DFT results

Within optB88-vdW//rev-vdW-DF2, the loss of one H atom from adsorbed NH3 to the Mo(110) surface, leaving NH2* and H*, at a NH precoverage of 7.1 per nm² (simulation cell of 1.12 nm² in the surface plane) (remark: the same calculation in rev-vdW-DF2 missed its lab check on clean surfaces' barriers; the layer has a lower arrangement that the search missed; counts from the reactant's rearranged layer; the search may have missed a lower arrangement of the layer; any barrier to entering the layer is left out) is found to have a transition-state energy relative to the gas-phase reactant of -0.05 eV.
Within optB88-vdW//rev-vdW-DF2, CH3CH2CH2C* → CH3CH2CHC* + H* on Ru(0001) (remark: not checked against measurements) is found to have a surface reaction energy ΔE, each adsorbate in its own cell of -0.17 eV.
Within r²SCAN+rVV10, a Cl atom (bonded to Ta; Cl-Ta 2.25 Å) of intact adsorbed TaCl5 on (2×1)-reconstructed Si(100) surface with each dimer atom capped by one H (coverage 0.85 × 10¹⁴ cm⁻²) is found to have a z − z(top heavy atom of the adsorbate-free surface) of 5.4 Å.
a free-standing (100) film of 6 cation layers cut from monoclinic (P21/c) ZrO2 (with 2 × (O replaced by NH) on each face per 28 Å² cell) was studied in r²SCAN+rVV10 (remark: not checked against measurements), where its cation sublattice layer spacing L1–L2 (L1 at the surface, both faces averaged) equals 2.133 Å, its cation sublattice layer spacing L2–L3 (L1 at the surface, both faces averaged) equals 2.792 Å and its cation sublattice layer spacing L3–L4 (L1 at the surface, both faces averaged) equals 2.256 Å.